Compound	Case	Theory	Remark	Result
amorphous InGaZnO4 of low density (5.24 g/cm³)	Zn atom (bonded to 4 O; 3.74 Å from the defect) at an O vacancy holding one H (charge +1; as H on metal; the missing O was bonded to 1 In, 1 Ga and 1 Zn; nearest metals In at 2.1 Å, Zn at 2.4 Å, Ga at 3.3 Å, In at 3.5 Å and Zn at 3.7 Å)	HSE06 on r2SCAN geometries	such values missed their lab check; a learned potential made the glass; includes a lasting rearrangement of the glass; the sign means little, as η is near 1	⁶⁷Zn NMR quadrupolar coupling parameter C_Q -18.7 MHz
amorphous indium-zinc oxide (1:1 In:Zn)	Zn atom (neighbours O at 2.01, 2.01, 2.03 and 2.05 Å; H at 1.78 Å; nearest metal Zn at 2.72 Å; 1.78 Å from the defect) at interstitial H (charge -1; as H on metal; nearest metals Zn at 1.8 Å, In at 1.9 Å, Zn at 2.0 Å, Zn at 3.0 Å and In at 3.1 Å)	HSE06 on r2SCAN geometries	such values missed their lab check; a learned potential made the glass; it may ionize in a larger cell; usually not the lowest form at this charge	⁶⁷Zn NMR quadrupolar coupling parameter C_Q 16.6 MHz; electric field gradient asymmetry parameter 0.23
amorphous indium-zinc oxide (1:5 In:Zn)	Zn atom (bonded to 4 O; 3.89 Å from the defect) at an O vacancy (charge +2; the missing O was bonded to 4 Zn; nearest metals Zn at 2.0 Å, Zn at 2.4 Å, Zn at 2.4 Å, Zn at 2.5 Å and Zn at 3.2 Å)	DFT-r2SCAN	such values missed their lab check; a learned potential made the glass; includes a lasting rearrangement of the glass	⁶⁷Zn NMR quadrupolar coupling parameter C_Q -20.5 MHz; electric field gradient asymmetry parameter 0.89
amorphous In-Zn oxide (In:Zn = 1:3)	Zn atom (bonded to 5 O at 1.98 to 2.40 Å), defect-free, quenched sample 2	r2SCAN with semicore states	such values missed their lab check; a learned potential made the glass	⁶⁷Zn NMR quadrupolar coupling parameter C_Q 19.9 MHz